We ran r²SCAN+rVV10 on the point defect Re$_{Sb}$ (next to 6 Se) in Sb$_{2}$Se$_{2}$Te (R3m, rhombohedral) (7.14% Re) and found that its calculated gap between filled and empty levels is 0.000 eV.
When BaAuGe(11-20) surface (P-6m2, hexagonal) (6.7 Å film) is calculated with DFT (LDA), the work function is 2.87 eV.
We ran DFT (r2SCAN) on the point defect Co$_{Ni}$ (next to 3 Ge) in La$_{2}$Ni$_{2}$GeSi (P-6m2, hexagonal) (1 in 8) and found that its substitution energy is 0.85 eV.
When SrGaSiH(11-20) surface (P3m1, trigonal) (4.2 Å film) is calculated with HSE12 (remark: doubtful: it includes the strain energy of another functional's geometry), the surface energy is 0.85 J/m².
When the point defect Pb$_{Al}$ (next to 6 Al and 8 Fe) in Fe$_{2}$NiAl$_{3}$ (P4/mmm, tetragonal) (1 in 12) is calculated with hybrid DFT (HSE06) (remark: doubtful), the net spin moment of the cell is 3.378 μB.
We ran SevenNet-l3i5 (machine-learned potential) on Ca$_{2}$CuAl$_{3}$(10-10) surface (P6$_{3}$/mmc, hexagonal) (14.5 Å film) and found that its surface energy is 0.59 J/m².
When a 2D sheet of AlSe (aluminum monoselenide) (P6$_{3}$mc, hexagonal) (2 layers) is calculated with r²SCAN+D3(BJ), the mean distance to the nearest neighbour is 2.442 Å, the height between the outermost atoms is 13.10 Å and the mean spacing of the layers is 8.239 Å.
We ran OFR2 on Sc$_{8}$TaSbS$_{4}$ (Amm2, orthorhombic) and found that its density of states within about 0.4 eV of the Fermi level is 0.717 states/eV per atom.
We ran HSE12 on Ru$_{2}$PtNiAl$_{4}$(1 1 0) surface (P4/mmm, tetragonal) (8.5 Å film) and found that its work function is 4.95 eV.
We ran EV93 on the point defect Bi$_{Sn}$ in SnGaF$_{5}$ (C2/c, monoclinic) (25% Bi) and found that its net spin moment of the cell is 1.005 μB and its largest spin moment on one atom is 0.375 μB.
When a neutral Nb vacancy in Sr3Nb2O7 (I4/mmm) (24-atom cell, from the pure elements) is calculated with MACE-MPA-0 (machine-learned potential), the defect formation energy is 4.83 eV.
When Mg$_{4}$NiAu$_{2}$ (R-3m, rhombohedral) is calculated with DFT-PBEsol, the density of states within about 0.2 eV of the Fermi level is 0.368 states/eV per atom, the shear modulus (Hill average) is 29.77 GPa, the Young's modulus (Hill average) is 79.15 GPa, the elastic constant C11 is 120.6 GPa, the elastic constant C12 is 64.22 GPa and the elastic constant C13 is 52.25 GPa.